Calculated properties

formula  space group  system  functional  remark  result
a-In–Ga–Zn–O with cation ratio In:Ga:Zn = 2:1:1  -  Zn atom (bonded to 4 O; 2.63 Å from the defect) at interstitial H (charge -1; as a hydroxyl; nearest metals Ga at 2.3 Å, Ga at 2.4 Å, Zn at 2.6 Å, Zn at 2.6 Å and Zn at 2.6 Å)  r2SCAN  not checked against measurements; a learned potential made the glass; it may ionize in a larger cell; metals trap two of the electrons, and in HSE06 such forms are almost never as stable as charge +1; without the cell's charged background, about 0.2 eV higher per unit of positive charge; with the core hole its sign may differ  initial-state Zn 1s binding-energy shift (relative to its element's mean in the defect-free film) 0.00 eV; initial-state Zn 1s binding-energy shift (relative to the same atom without the defect) 0.30 eV
2H-MoS2  -  Cl_i  HSE06  a lower state may be missing; this method missed its lab check  transition level above valence band (+1/-1) 0.49 eV; transition level below conduction band (+1/-1) 0.95 eV
amorphous In-Ga-Zn oxide (In:Ga:Zn = 5:1:3)  -  metal atom (of those within 4 Å) whose 1s level changes most at interstitial H (charge +1)  HSE06 on r²SCAN geometries  such values missed their lab check; a learned potential made the glass; some sites aren't minima in HSE06; some sites include a lasting rearrangement of the glass  size of the quadrupole coupling C_Q of ⁶⁷Zn (mean over 6 sites where that is Zn) 26.3 MHz; size of the quadrupole coupling C_Q of ⁶⁷Zn (lowest of 6 sites where that is Zn) 17.4 MHz; size of the quadrupole coupling C_Q of ⁶⁷Zn (highest of 6 sites where that is Zn) 46.4 MHz; scatter (1σ) of the size of the quadrupole coupling C_Q of ⁶⁷Zn (over 6 sites where that is Zn) 12.5 MHz
amorphous InGaZnO4 of low density (5.24 g/cm³)  -  O atom (bonded to 1 In and 2 Ga; 3.54 Å from the defect) at an O vacancy holding one H (charge +1; as H on metal; the missing O was bonded to 2 In, 1 Ga and 1 Zn; nearest metals Ga at 1.8 Å, Zn at 2.0 Å, In at 2.5 Å, In at 3.1 Å and In at 3.7 Å)  LAK on r²SCAN geometries  such values missed their lab check; a learned potential made the glass  quadrupole coupling C_Q of ¹⁷O 5.13 MHz
gaseous Al(vinyl)2  -  name: divinylaluminium  r²SCAN-D4//ωB97X-D3(BJ)  not checked against measurements  vertical ionization energy 7.25 eV; adiabatic ionization energy 6.38 eV; vertical electron affinity 0.56 eV; adiabatic electron affinity 0.96 eV; anion vertical detachment energy 1.26 eV
PdAl  P213  interstitial N  r2SCAN  -  relaxation volume (216-site supercell) 8.9 Å³; distance from the defect atom to the nearest Al atom 1.87 Å; Bader charge of the N defect atom -2.03 e
dissociative ionization of gas-phase SnH3(CF3) by electron impact to give SnH2(CF3)⁺ + H + 2e⁻  -  -  CCSD(T)//ωB97X-D3(BJ)  not checked against measurements  thermochemical threshold energy at 0 K 11.29 eV
bare Ru(0001) surface  -  S atom (bonded to 3 Ru of the surface) of reacted H2S (split into S (on Ru) and 2 × H (on Ru)), coverage 0.99 per nm²  RPBE ΔSCF on r²SCAN+rVV10 geometries  other products may be lower  core-level S 2p3/2 binding energy (from the Fermi level, calibrated to one measured line) 161.54 eV
an isolated pair of neutral Si and Y atoms  -  lowest electronic state found, head-on collision, by centre-of-mass energy  scalar-relativistic Hartree-Fock  not checked against measurements  distance of closest approach (at 1 eV) 2.063 Å; distance of closest approach (at 3 eV) 1.911 Å; distance of closest approach (at 10 eV) 1.612 Å; distance of closest approach (at 30 eV) 1.336 Å; distance of closest approach (at 100 eV) 1.041 Å; distance of closest approach (at 300 eV) 0.756 Å
the gas-phase reaction Y(thd)3 → Y(thd)2 + thd  -  thd: 2,2,6,6-tetramethyl-3,5-heptanedionato  a collision-limit estimate on r²SCAN-D4//PBE0-D3(BJ)  not checked against measurements; the functionals disagree widely; the program warned about an electronic state  log10 of an upper bound on the high-pressure rate constant in s⁻¹ (200 °C) -32.9; log10 of an upper bound on the high-pressure rate constant in s⁻¹ (300 °C) -23.4; log10 of an upper bound on the high-pressure rate constant in s⁻¹ (400 °C) -16.8
a-In–Ga–Zn–O with cation ratio In:Ga:Zn = 3:1:1  -  O atom (bonded to 3 In and 1 Ga; 3.89 Å from the defect) at an O vacancy holding two H (charge 0; as two H on metals; the missing O was bonded to 2 In and 2 Zn; nearest metals Zn at 1.9 Å, In at 2.2 Å, Zn at 2.5 Å, In at 2.5 Å and Zn at 3.0 Å)  HSE06 on r²SCAN geometries  such values missed their lab check; a learned potential made the glass  quadrupole coupling C_Q of ¹⁷O -3.44 MHz
bixbyite In2O3  Ia-3  interstitial N, in its lowest form at each charge  HSE06  not checked against measurements  transition level above valence band (+3/+2) 0.99 eV; pressure coefficient of the transition level's height above the valence band (+3/+2) -32 meV/GPa; pressure coefficient of the transition level's depth below the conduction band (+3/+2) 69 meV/GPa